| formula | space group | system | functional | remark | ionization potential [eV] | expt. |
|---|---|---|---|---|---|---|
| CdTe(010) surface | Pbca, No. 61 | 4.6 Å film | GGA-PBEsol | - | 5.66 | CdTe (F-43m): ionisation energy = 5.8 eV |
| SrPtWO6(11-20) surface | P312, No. 149 | 10.5 Å film | SCAN+rVV10 | doubtful: a missing or small moment may come from starting with too little spin, or none | 5.97 | - |
| HfMo2O8 | P-3m1, No. 164 | two-dimensional crystal, 1 layer | MS0 | - | 9.10 | - |
| Fr2Na3Br5(010) surface | C2/m, No. 12 | 4.7 Å film | HSE12 | - | 6.48 | - |
| BaBi2F12 | P-1 | sheet, 1 layer | r2SCAN+D4 | - | 11.09 | - |
| Cu2CdSiS4(100) surface | I-42m, No. 121 | 8.1 Å film | GGA-PBEsol | - | 5.71 | - |
| AgZnPO4(100) surface | I-4, No. 82 | 10.2 Å film | SCAN+rVV10 | - | 7.16 | - |
| CdZnSSe | Pmn21 | (100) surface, 8.1 Å film | r²SCAN | - | 6.23 | - |
| Hg2Zn3Se2Te3(11-20) surface | R3m, No. 160 | 8.6 Å film | GGA-PBEsol | - | 5.27 | - |
| Ga2AlAs3(10-10) surface | P31m, No. 157 | 12.0 Å film | r²SCAN | - | 5.39 | - |
| Li3NbO4(110) surface | Pmn21, No. 31 | 8.5 Å film | HISS | - | 8.19 | - |
| HfZrTi2S8 | C2/m, No. 12 | two-dimensional crystal, 1 layer | HSE06+D3 | - | 6.65 | - |
| LiTl2TiCl6(10-10) surface | P-3m1, No. 164 | 5.9 Å film | HSE | - | 5.88 | - |
| MgCdS2 | P-4m2 | (100) surface, 14.2 Å film | HLE17 | - | 7.49 | - |
| Cu2MnSiS4(100) surface | I-42m, No. 121 | 5.3 Å film | GGA-PBEsol | - | 5.14 | - |
| CaCuBi(010) surface | Pnma, No. 62 | 11.5 Å film | GGA-PBEsol | - | 3.51 | - |
| ScCuSe2(110) surface | C2/m, No. 12 | 11.1 Å film | HSE | - | 5.83 | - |
| BaIrO5(010) surface | P-1, No. 2 | 11.6 Å film | HSE | - | 5.61 | - |
| HfSnSe4 | P21/m, No. 11 | two-dimensional crystal, 1 layer | MS-B86bl | - | 5.81 | - |
| Pb2CdSe2Te(10-10) surface | P-3m1, No. 164 | 11.1 Å film | GGA-PBEsol | - | 4.92 | - |
| KHBr2 | P63/mmc | (11-20) surface, 12.8 Å film | r²SCAN | - | 6.59 | - |
| CdZn2Se3 | P21/m, No. 11 | two-dimensional crystal, 2 layers | rVV10 | - | 5.93 | - |
| Ga3AlSeTe5(010) surface | Cm, No. 8 | 6.2 Å film | r2SCAN+rVV10 | - | 5.39 | - |
| tetragonal AgTaO3(101) surface | - | 6.4 Å film | HSE | - | 7.00 | - |